Simulation summary

| compound | space group | system | functional | remark | result |
|---|---|---|---|---|---|
| c-Si | - | substitutional Tc dopant, net spin 1 μB at charge 0 and 0 μB at charge -1 | r2SCAN | such barriers missed their lab check, and real ones can be far lower | classical activation energy for electron capture at charge 0, from the CC diagram 1.13 eV; Marcus-theory energy barrier to electron capture, initial charge 0 1.23 eV; classical hole-capture energy barrier from the crossing of the configuration-coordinate curves, initial charge -1 0.11 eV; hole capture barrier from Marcus theory (initial charge state -1) 0.09 eV |
| α-quartz SiO2 | - | substitutional Sn impurity at the Si site adjacent to a vacant Si site, net spin 1 μB at charge -1 and 0 μB at charge -2, in a metastable form at charge -2 | HSE06 | the same atoms are lower as another defect; it has rearranged away from the named sites; one vibration describes it poorly; such barriers missed their lab check, and real ones can be far lower | classical activation energy for electron capture at charge -1, from the CC diagram 2.37 eV; Marcus-theory energy barrier to electron capture, initial charge -1 0.76 eV |
| wurtzite ZnO | - | substitutional Pb impurity at the Zn site, net spin 0 μB at charge +2 and 1 μB at charge +1 | HSE06 | from an extrapolated curve; such barriers missed their lab check, and real ones can be far lower | classical activation energy for electron capture at charge +2, from the CC diagram 0.14 eV |
| monoclinic HfO2 | - | substitutional C impurity at the O site adjacent to a substitutional Sn impurity at the Hf site, on the O site with 3 Hf neighbours at a mean 2.08 Å, net spin 0 μB at charge +2 and 1 μB at charge +1, in a metastable form at charge +2 | DD-r2SCAN | a lower electronic state was found; one charge is never the lowest (negative U); such barriers missed their lab check, and real ones can be far lower | classical activation energy for electron capture at charge +2, from the CC diagram 1.42 eV; Marcus-theory energy barrier to electron capture, initial charge +2 1.25 eV |
| wurtzite AlN | - | Al-on-N antisite, net spin 3 μB at charge +1 and 2 μB at charge 0 | r2SCAN | the carrier changes its orbital on the way; from an extrapolated curve; such barriers missed their lab check, and real ones can be far lower | classical activation energy for electron capture at charge +1, from the CC diagram 0.49 eV |
| β-Ga2O3 | C2/m | Mg on Ga's site next to a vacancy of Ga, on the Ga site with 4 O neighbours at a mean 1.84 Å and the Ga site with 6 O neighbours at a mean 2.00 Å, net spin 1 μB at charge +1 and 2 μB at charge 0, in a metastable form at charge +1 and 0 | HSE06 | the same atoms are lower as another defect; may be a broken-symmetry spin state; one charge is never the lowest (negative U); the pair isn't bound at some charges; the carrier changes its orbital on the way; the host also self-traps holes; from an extrapolated curve; such barriers missed their lab check, and real ones can be far lower | classical hole-capture energy barrier from the crossing of the configuration-coordinate curves, initial charge 0 0.00 eV |
| rutile TiO2 | P4_2/mnm | substitutional Tc impurity at the Ti site, net spin 3 μB at charge 0 and 2 μB at charge -1 | HSE06 | depends on the cell's size; the host also self-traps holes; such barriers missed their lab check, and real ones can be far lower | classical hole-capture energy barrier from the crossing of the configuration-coordinate curves, initial charge -1 1.21 eV |
| A-type La2O3 | - | substitutional Ti impurity at the La site, net spin 0 μB at charge +1 and 1 μB at charge 0 | HISS | the host also self-traps holes; such barriers missed their lab check, and real ones can be far lower | classical hole-capture energy barrier from the crossing of the configuration-coordinate curves, initial charge 0 1.27 eV; hole capture barrier from Marcus theory (initial charge state 0) 1.07 eV |
| bixbyite In2O3 | - | substitutional Hf impurity at the In site adjacent to a vacant O site, on the In site with 6 O neighbours at a mean 2.19 Å, net spin 0 μB at charge +3 and 1 μB at charge +2 | r2SCAN | the pair isn't bound at some charges; the host also self-traps holes; such barriers missed their lab check, and real ones can be far lower | classical hole-capture energy barrier from the crossing of the configuration-coordinate curves, initial charge +2 0.22 eV |
| zinc-blende ZnSe | F-43m | P on Se's site, net spin 0 μB at charge +1 and 1 μB at charge 0 | DD-r2SCAN | one vibration describes it poorly; from an extrapolated curve; such barriers missed their lab check, and real ones can be far lower | classical hole-capture energy barrier from the crossing of the configuration-coordinate curves, initial charge 0 0.30 eV |
| wurtzite GaN | P6_3mc | substitutional P impurity at the N site adjacent to a vacant Ga site, net spin 0 μB at charge -1 and 1 μB at charge -2 | HSE06 | the same atoms are lower as another defect; a lower electronic state was found; such barriers missed their lab check, and real ones can be far lower | classical activation energy for electron capture at charge -1, from the CC diagram 0.05 eV; Marcus-theory energy barrier to electron capture, initial charge -1 0.01 eV |
| zinc-blende InP | F-43m | substitutional Re impurity at the In site, net spin 2 μB at charge +2 and 1 μB at charge +1 | HISS | such barriers missed their lab check, and real ones can be far lower | classical hole-capture energy barrier from the crossing of the configuration-coordinate curves, initial charge +1 0.05 eV; hole capture barrier from Marcus theory (initial charge state +1) 0.05 eV |